{"formula": "F-terminated Si(100)-(2×1) (one F per dimer atom)", "case": "surface F atom (bonded to Si, and to Zr of the adsorbate; 0.3 Å above the adsorbate-free surface's top heavy atom) beside intact adsorbed ZrCp(NMe2)3, adsorbed at a surface density of 0.85 × 10¹⁴ per cm²", "xc": "r²SCAN+rVV10", "remark": "at best metastable, as a reacted form is lower", "bond distance R(F–Si) [angstrom]": 1.90, "F–Zr bond length to the adsorbate [angstrom]": 2.29}